{"compound": "Hg2SO4", "space_group": "P2/c, #13", "method": "the Bethe-Salpeter equation (on r2SCAN's bands)", "BSE-calculated electron–hole binding energy of the lowest-lying spin-singlet exciton [eV]": 0.511, "splitting between the lowest singlet and the lowest bright exciton [meV]": 168, "total oscillator strength of the lowest bright exciton [per nm³]": 2.38, "f_osc (first bright exciton, optimal polarization) [per nm³]": 7.1, "ΔEST [meV]": 471.5}
{"compound": "ordered GaBr1.5Cl0.5", "space_group": "Cm, #8", "method": "the Bethe-Salpeter equation (on r2SCAN's bands)", "BSE-calculated electron–hole binding energy of the lowest-lying spin-singlet exciton [eV]": 0.648, "splitting between the lowest singlet and the lowest bright exciton [meV]": 0.000, "total oscillator strength of the lowest bright exciton [per nm³]": 3.96, "f_osc (first bright exciton, optimal polarization) [per nm³]": 11.9, "ΔEST [meV]": 391.2}
{"compound": "NaHF2", "space_group": "Pnnm", "system": "gap: G0W0", "method": "the Bethe-Salpeter equation (on r2SCAN's bands)", "BSE-calculated electron–hole binding energy of the lowest-lying spin-singlet exciton [eV]": 2.388, "splitting between the lowest singlet and the lowest bright exciton [meV]": 189, "energy difference ΔE between the first non-dark singlet state and the lowest singlet state [meV]": 189, "total oscillator strength of the lowest bright exciton [per nm³]": 2.68, "f_osc (first bright exciton, optimal polarization) [per nm³]": 8.0, "ΔEST [meV]": 272.2}
{"compound": "potassium magnesium ruthenium hydride K2MgRuH6", "space_group": "P-3m1, #164", "method": "the Bethe-Salpeter equation (on r2SCAN's bands)", "BSE-calculated electron–hole binding energy of the lowest-lying spin-singlet exciton [eV]": 1.656, "splitting between the lowest singlet and the lowest bright exciton [meV]": 1194, "energy difference ΔE between the first non-dark singlet state and the lowest singlet state [meV]": 1157, "ΔEST [meV]": 278.0}
{"compound": "potassium sodium oxide KNaO", "space_group": "P4/nmm, #129", "method": "the Bethe-Salpeter equation (on r2SCAN's bands)", "BSE-calculated electron–hole binding energy of the lowest-lying spin-singlet exciton [eV]": 0.646, "splitting between the lowest singlet and the lowest bright exciton [meV]": 0.000, "total oscillator strength of the lowest bright exciton [per nm³]": 2.44, "ΔEST [meV]": 110.4}
{"compound": "TlGeCl3", "space_group": "R3c, #161", "method": "the Bethe-Salpeter equation (on r2SCAN's bands)", "BSE-calculated electron–hole binding energy of the lowest-lying spin-singlet exciton [eV]": 0.272, "splitting between the lowest singlet and the lowest bright exciton [meV]": 0.000}
{"compound": "Zn2OF2", "space_group": "C2/c, #15", "method": "the Bethe-Salpeter equation (on r2SCAN's bands)", "BSE-calculated electron–hole binding energy of the lowest-lying spin-singlet exciton [eV]": 0.463, "splitting between the lowest singlet and the lowest bright exciton [meV]": 0.000}
{"compound": "NaBa3S3Br", "space_group": "R3m", "method": "the Bethe-Salpeter equation (on r2SCAN's bands)", "BSE-calculated electron–hole binding energy of the lowest-lying spin-singlet exciton [eV]": 0.419, "splitting between the lowest singlet and the lowest bright exciton [meV]": 4, "total oscillator strength of the lowest bright exciton [per nm³]": 0.14, "f_osc (first bright exciton, optimal polarization) [per nm³]": 0.2, "ΔEST [meV]": 22.8}
{"compound": "NO2ClF2", "space_group": "P1, #1", "method": "the Bethe-Salpeter equation (on r2SCAN's bands)", "BSE-calculated electron–hole binding energy of the lowest-lying spin-singlet exciton [eV]": 3.378, "splitting between the lowest singlet and the lowest bright exciton [meV]": 1544, "total oscillator strength of the lowest bright exciton [per nm³]": 0.56, "f_osc (first bright exciton, optimal polarization) [per nm³]": 1.7, "singlet-triplet splitting of the lowest excitons [meV]": 1066.1}
{"compound": "KNa4Cl5", "space_group": "C2/m", "method": "the Bethe-Salpeter equation (on r2SCAN's bands)", "BSE-calculated electron–hole binding energy of the lowest-lying spin-singlet exciton [eV]": 1.007, "splitting between the lowest singlet and the lowest bright exciton [meV]": 0.000, "energy difference ΔE between the first non-dark singlet state and the lowest singlet state [meV]": 0.000, "total oscillator strength of the lowest bright exciton [per nm³]": 3.83, "f_osc (first bright exciton, optimal polarization) [per nm³]": 11.5, "ΔEST [meV]": 131.0}
{"compound": "scandium iodide ScI3", "space_group": "R-3, #148", "system": "gap: HSE06", "method": "the Bethe-Salpeter equation (on r2SCAN's bands)", "BSE-calculated electron–hole binding energy of the lowest-lying spin-singlet exciton [eV]": 0.710, "splitting between the lowest singlet and the lowest bright exciton [meV]": 47, "total oscillator strength of the lowest bright exciton [per nm³]": 0.59, "f_osc (first bright exciton, optimal polarization) [per nm³]": 0.9, "ΔEST [meV]": 27.1}
{"compound": "sodium tantalum oxide NaTaO3", "space_group": "R3c, #161", "method": "the Bethe-Salpeter equation (on r2SCAN's bands)", "BSE-calculated electron–hole binding energy of the lowest-lying spin-singlet exciton [eV]": 0.600, "ΔEST [meV]": 65.8}
{"compound": "Cs2RbHgH4F", "space_group": "I4/mcm", "method": "the Bethe-Salpeter equation (on r2SCAN's bands)", "BSE-calculated electron–hole binding energy of the lowest-lying spin-singlet exciton [eV]": 0.587, "splitting between the lowest singlet and the lowest bright exciton [meV]": 0.000, "total oscillator strength of the lowest bright exciton [per nm³]": 1.32, "f_osc (first bright exciton, optimal polarization) [per nm³]": 4.0, "ΔEST [meV]": 645.5}
{"compound": "CsNaBaH4", "space_group": "I4mm", "method": "the Bethe-Salpeter equation (on r2SCAN's bands)", "BSE-calculated electron–hole binding energy of the lowest-lying spin-singlet exciton [eV]": 0.664, "splitting between the lowest singlet and the lowest bright exciton [meV]": 21, "total oscillator strength of the lowest bright exciton [per nm³]": 3.57, "f_osc (first bright exciton, optimal polarization) [per nm³]": 5.4, "ΔEST [meV]": 294.0}
{"compound": "silver lead magnesium fluoride AgPbMgF5", "space_group": "C2/c, #15", "method": "the Bethe-Salpeter equation (on r2SCAN's bands)", "BSE-calculated electron–hole binding energy of the lowest-lying spin-singlet exciton [eV]": 1.394, "splitting between the lowest singlet and the lowest bright exciton [meV]": 833, "energy difference ΔE between the first non-dark singlet state and the lowest singlet state [meV]": 0.000, "total oscillator strength of the lowest bright exciton [per nm³]": 0.15, "f_osc (first bright exciton, optimal polarization) [per nm³]": 0.5, "ΔEST [meV]": 500.3}
{"compound": "Cs2GeBr2F4", "space_group": "I4/mmm, #139", "system": "gap: HSE06", "method": "the Bethe-Salpeter equation (on r2SCAN's bands)", "BSE-calculated electron–hole binding energy of the lowest-lying spin-singlet exciton [eV]": 1.535, "splitting between the lowest singlet and the lowest bright exciton [meV]": 723, "total oscillator strength of the lowest bright exciton [per nm³]": 3.32, "f_osc (first bright exciton, optimal polarization) [per nm³]": 10.0, "ΔEST [meV]": 295.7}
{"compound": "NH4AgCl4", "space_group": "P-4, #81", "method": "the Bethe-Salpeter equation (on r2SCAN's bands)", "BSE-calculated electron–hole binding energy of the lowest-lying spin-singlet exciton [eV]": 1.423, "splitting between the lowest singlet and the lowest bright exciton [meV]": 562, "total oscillator strength of the lowest bright exciton [per nm³]": 0.19, "f_osc (first bright exciton, optimal polarization) [per nm³]": 0.3, "ΔEST [meV]": 290.8}
{"compound": "Mo2TeO8", "space_group": "P-3m1, #164", "method": "the Bethe-Salpeter equation (on r2SCAN's bands)", "BSE-calculated electron–hole binding energy of the lowest-lying spin-singlet exciton [eV]": 0.695, "splitting between the lowest singlet and the lowest bright exciton [meV]": 0.000, "total oscillator strength of the lowest bright exciton [per nm³]": 6.71, "f_osc (first bright exciton, optimal polarization) [per nm³]": 10.1, "ΔEST [meV]": 181.0}
{"compound": "Na3Li2Ge2S5", "space_group": "P-1", "system": "gap: G0W0", "method": "the Bethe-Salpeter equation (on r2SCAN's bands)", "BSE-calculated electron–hole binding energy of the lowest-lying spin-singlet exciton [eV]": 0.380, "offset of the lowest optically bright exciton above S1 [meV]": 0.000, "energy difference ΔE between the first non-dark singlet state and the lowest singlet state [meV]": 0.000}
{"compound": "palladium fluoride PdF4", "space_group": "Fdd2, #43", "system": "gap: G0W0", "method": "the Bethe-Salpeter equation (on r2SCAN's bands)", "BSE-calculated electron–hole binding energy of the lowest-lying spin-singlet exciton [eV]": 1.763, "offset of the lowest optically bright exciton above S1 [meV]": 184, "energy difference ΔE between the first non-dark singlet state and the lowest singlet state [meV]": 158, "total oscillator strength of the lowest bright exciton [per nm³]": 0.11, "f_osc (first bright exciton, optimal polarization) [per nm³]": 0.3, "ΔEST [meV]": 452.9}
{"compound": "strontium niobium oxide SrNb2O6", "space_group": "Pbcn, #60", "system": "gap: G0W0", "method": "the Bethe-Salpeter equation (on r2SCAN's bands)", "BSE-calculated electron–hole binding energy of the lowest-lying spin-singlet exciton [eV]": 1.157, "splitting between the lowest singlet and the lowest bright exciton [meV]": 173, "energy difference ΔE between the first non-dark singlet state and the lowest singlet state [meV]": 97, "total oscillator strength of the lowest bright exciton [per nm³]": 0.30, "f_osc (first bright exciton, optimal polarization) [per nm³]": 0.9, "ΔEST [meV]": 108.7}
{"compound": "Zr2HS3Br3", "space_group": "Cm, #8", "method": "the Bethe-Salpeter equation (on r2SCAN's bands)", "BSE-calculated electron–hole binding energy of the lowest-lying spin-singlet exciton [eV]": 0.791, "splitting between the lowest singlet and the lowest bright exciton [meV]": 48, "total oscillator strength of the lowest bright exciton [per nm³]": 0.21, "f_osc (first bright exciton, optimal polarization) [per nm³]": 0.6, "ΔEST [meV]": 125.4}
{"compound": "lithium scandium oxide LiScO2", "space_group": "I41/amd, #141", "system": "gap: G0W0", "method": "the Bethe-Salpeter equation (on r2SCAN's bands)", "BSE-calculated electron–hole binding energy of the lowest-lying spin-singlet exciton [eV]": 0.524, "splitting between the lowest singlet and the lowest bright exciton [meV]": 239, "energy difference ΔE between the first non-dark singlet state and the lowest singlet state [meV]": 239, "ΔEST [meV]": 31.4}
{"compound": "K3B6O10Br", "space_group": "R3m, #160", "system": "gap: G0W0", "method": "the Bethe-Salpeter equation (on r2SCAN's bands)", "BSE-calculated electron–hole binding energy of the lowest-lying spin-singlet exciton [eV]": 1.355, "splitting between the lowest singlet and the lowest bright exciton [meV]": 0.000, "energy difference ΔE between the first non-dark singlet state and the lowest singlet state [meV]": 0.000, "total oscillator strength of the lowest bright exciton [per nm³]": 0.89, "f_osc (first bright exciton, optimal polarization) [per nm³]": 2.7, "ΔEST [meV]": 296.9}